Formula & Functional & d(V-H) to the leaving ligand in the reactant [Å] & Total Mayer-Wiberg bond order to the leaving ligand & Relaxed force constant (1/compliance constant) of the scissile bond [N/m] & QTAIM charge of the leaving ligand in the reactant [e] & Electronic dissociation energy to unrelaxed fragments [kJ/mol] \\
\hline
the gas-phase reaction VH4 → VH3 + H & PBE0-D3(BJ) & 1.635 & 0.91 & 189 & -0.41 & 182 \\